DFT results

HSE06 run on ScBiSb2Se2Te4, sheet (remark: doubtful: it includes the strain energy of another functional's geometry) finished: mixing enthalpy ΔH_mix with respect to BiSbSeTe2 and ScSbSeTe2 in the same 2D structure = 8.253 meV atom⁻¹